First-principles data

a Mo vacancy near the interface of amorphous HfO2 on monolayer MoS2, 3.0 Å into the monolayer MoS2 from interface 1, at a site bonded to 6 S by HSE06+D3(BJ) (remark: one site in one model; the carrier is trapped on other atoms nearby; this method missed its lab check) -> isotropic Mo-95 hyperfine coupling of the atom with the most spin (charge state -3) 28.5 MHz
Mo_Al near the a-Al<sub>2</sub>O<sub>3</sub>/monolayer MoS<sub>2</sub> interface, z = 2.0 Å into a-Al<sub>2</sub>O<sub>3</sub> (z = 0 at interface 1), bonding neighbors: 4 O by HSE06+D3(BJ) (remark: one site in one model; the defect moves or rebonds away from this site; this method missed its lab check) -> isotropic Mo-95 hyperfine coupling of the atom with the most spin (charge state +2) 77.2 MHz